{"compound": "aqueous conversion of [Cu(NCS)(H2O)3] (distorted tetrahedral, singlet, ligand bound by 1 N) to [Cu(NCS)(H2O)] (linear, singlet, ligand bound by 1 N)", "system": "balanced by liquid water; ligand, in any protonation state: thiocyanate", "method": "r2SCAN-D4/SMD//B3LYP-D4 with no outer waters", "remark": "not checked against measurements", "standard Gibbs energy change at 25 °C [kJ/mol]": -5.0}
{"compound": "the reaction CCCC* → CCC* + C* on Si-terminated tetragonal WSi2(112)", "method": "RPBE//rev-vdW-DF2", "remark": "the surface itself rearranges; the barrier may be too low, as DFT didn't follow the whole path; the barrier may be far too high, as the path may not begin at the reactant's lowest pose", "activation barrier from the adsorbed reactant [eV]": 1.50}
{"compound": "amorphous Ta2O5 with 4.7 OH per nm²", "system": "reaction O-H* + MoO2Cl2 → O-MoOCl2(OH)* at a full inhibitor layer of aniline (bound by aniline + OH* → C6H6N* + H2O; 3.9 per nm²), less one molecule per cell,, 1.27 nm² cell, gas at 10 Pa", "method": "transition-state theory on optB88-vdW//r2SCAN+rVV10", "remark": "not checked against measurements; an unconfirmed saddle; one patch of a glass that a learned potential made; the product can fall back, so it assumes a further step that takes 1 s; the slab has a lower form; with estimated vibrations", "log10 of the net rate per site in s⁻¹, ignoring competing reactions (250 °C)": -6.5, "log10 of the net rate per site in s⁻¹, ignoring competing reactions (400 °C)": -8.1, "log10 of the net rate per site in s⁻¹, ignoring competing reactions (550 °C)": -9.2}
{"compound": "the gas-phase reaction ZrCp(NMe2)3 + HF → ZrF(NMe2)3 + CpH", "method": "r2SCAN-D4//PBE0-D3(BJ)", "remark": "not checked against measurements; the barrier from the reactants' complex may be much higher", "activation enthalpy at 298 K (one step, from separated reactants) [kJ/mol]": 10.4}
{"compound": "gaseous CFCl2Br", "system": "name: bromodichlorofluoromethane", "method": "ωB97M-V//ωB97X-D3(BJ)", "Br 4p share of the orbital emptied by vertical ionization [%]": 75, "Cl 3p share of the orbital emptied by vertical ionization [%]": 25, "root-mean-square radius of the orbital emptied by vertical ionization [Å]": 1.8}
{"compound": "the aqueous cleavage of the Si-N bond of SiF3-N(SiH3)2 (a cluster model of silicon nitride) by HCl", "system": "3 further explicit waters, etchant at 1 mol/L, its parts already together, an alternative to the lowest path found, associative path", "method": "ωB97M-V/SMD//B3LYP-D4", "remark": "this method missed its lab check; ωB97M-V's Si-N barriers are far below those from measured etch rates", "Gibbs energy barrier at 25 °C (largest rise from the reactants or any minimum reached first) [kJ/mol]": 53.8}
{"compound": "reaction Ru(PhEt)(chd)* → Ru(chd)* + PhEt* on Ru(0001) precovered with 5.0 O per nm²", "system": "1.59 nm² cell, PhEt: ethylbenzene, chd: 1,3-cyclohexadiene", "method": "harmonic transition-state theory on r2SCAN+rVV10//rev-vdW-DF2", "remark": "the same calculation in rev-vdW-DF2 missed its lab check on clean surfaces' barriers; any barrier to entering the layer is left out; DFT didn't follow the whole path; the saddle is mainly another motion than the bond's breaking; may be too fast, as any rise to the separated fragments isn't counted", "log10 of the reaction probability per collision from the gas (300 °C, if the layer doesn't block it)": 0.0}
{"compound": "wurtzite AlN with Mg on 16.7% of the cation sites and Si on 16.7% of the cation sites", "system": "(0001) film at +3% biaxial strain, one quasi-random Al32Mg8Si8N48 cell", "method": "PBEsol", "remark": "the same calculation in r2SCAN+rVV10 missed its lab check", "electromechanical coupling kt² [%]": 17.5}
{"compound": "two-atom system of uncharged Fe and Ag in free space", "system": "lowest electronic state obtained, classical binary collision, repulsive part of the potential only, energy in the centre-of-mass frame", "method": "scalar-relativistic MP2", "remark": "not checked against measurements; less sure, as one determinant describes the pair poorly", "momentum-transfer cross section (at 100 eV) [Å²]": 4.05, "momentum-transfer cross section (at 300 eV) [Å²]": 2.51, "momentum-transfer cross section (at 1000 eV) [Å²]": 1.39, "momentum-transfer cross section (at 3000 eV) [Å²]": 0.755}
{"compound": "SiCl₄ on the (111) face of fluorinated bixbyite Y₂O₃ with 9.3 F/nm²", "system": "undissociated, 0.52 molecules/nm²", "method": "r2SCAN+rVV10", "remark": "not checked against measurements; partly dissociated, with a bond stretched by over 18%; one of several forms of this termination", "adsorption energy (negative if bound) [eV]": -1.89}
{"compound": "Si dangling bond (backed by two Si and one Ge) with added H near the interface of HfO2/SiO2 on Si0.5Ge0.5(001) strained to Si", "system": "distance into Si₀.₅Ge₀.₅ from interface 1: 0.6 Å (upper (001) face of Si₀.₅Ge₀.₅, SiO₂ overlayer)", "method": "r2SCAN", "remark": "one site in one model; a lower structure may be missing; includes a wider rearrangement of the stack; the same calculation in HSE06 missed its lab check", "binding energy (positive if bound) relative to interstitial H 6.7 Å into the Si0.5Ge0.5 (Fermi level at the VBM of Si0.5Ge0.5) [eV]": 2.51}
{"compound": "Co(iPr-amd) adsorbed on Al/Co-terminated CoAl(110)", "system": "iPr-amd: N,N'-diisopropylacetamidinate", "method": "optB88-vdW//rev-vdW-DF2", "remark": "the same calculation in rev-vdW-DF2 missed its lab check; the program warned about an electronic state", "formation energy (against Co(s), CH4(g), NH3(g) and H2(g)) [eV]": 5.86}
{"compound": "indium zinc oxide (amorphous, 1 In per 1 Zn)", "system": "O atom (bonded to 2 In and 2 Zn at 2.02 to 2.20 Å) (the lower in coupling of 2 such), defect-free, melt-quenched sample 1", "method": "HSE06 on r2SCAN geometries", "remark": "such values missed their lab check; a learned potential made the glass", "quadrupole coupling C_Q of ¹⁷O [MHz]": -3.55}
{"compound": "Ru_5 on O-terminated TiN(111), O filling every site of the next N layer", "system": "lowest-energy isomer identified, without surface reaction", "method": "r2SCAN+rVV10", "remark": "this method missed its lab check; rests on an intact structure that is metastable against reacting with the surface; an idealized termination", "energy to split into adsorbed clusters of 3 and 2 atoms [eV]": 3.87}
{"compound": "the gas-phase dissociative ionization e⁻ + PtOF → PtO + F⁺ + 2 e⁻", "method": "PBE0-D3(BJ)//ωB97X-D3(BJ)", "remark": "not checked against measurements; a ground state's spin is unsure", "thermochemical threshold energy at 0 K [eV]": 21.33}
{"compound": "nitrided SiO₂/Si(110)", "system": "N atom (bonded to 1 H at 1.01 Å and 2 Si at 1.69 to 1.71 Å; 0.3 Å into the amorphous SiO2 from the interface) in a stack", "method": "HSE06 ΔSCF", "remark": "atoms' shifts narrowly missed their lab check; one small model of the interface", "core-level N 1s binding energy (from the valence band maximum of Si, calibrated to one measured line) [eV]": 396.83}